Calculated properties

| crystal | symmetry | system | functional | remark | result |
|---|---|---|---|---|---|
| Cs₂SnHg₂Te₄ | C2/m, No. 12 | - | SevenNet-0 (machine-learned potential) | - | formation energy -0.59 eV/atom |
| chalcopyrite ZnSnAs2 | I-42d | Re substituting for Sn, 1 in 8 | SCAN+rVV10 | - | calculated highest occupied to lowest unoccupied eigenvalue gap 0.000 eV |
| UBi₂O₆(112̄0) surface | P3̄m1, No. 164 | 7.8 Å thick film | DFT-PBEsol | - | surface formation energy 0.57 J m⁻² |
| Cd6SSe4Te | C2 | (100) surface, 19.4 Å film | SCAN+rVV10 | doubtful: it includes the strain energy of another functional's geometry | surface formation energy 0.43 J m⁻² |
| BiInS₃ | Pnma, No. 62 | - | DFT-PBEsol | - | V/N 23.6 A^3/atom |
| LiHfPtAl | F-43m | Cd substituting for Al, 1 in 8 | optB88-vdW | doubtful: it includes the strain energy of another functional's geometry | ΔE_sub 1.56 eV |
| Au₂Cu(001) surface | I4/mmm, No. 139 | 11.4 Å thick film | DFT-HSE06 | doubtful | D(E) averaged from about 0.2 eV below to about 0.2 eV above EF 0.264 states/eV per atom |
| MoReS₃Te | Pm, No. 6 | - | DFT-r2SCAN | - | D(E) averaged from about 0.4 eV below to about 0.4 eV above EF 0.409 states/eV per atom |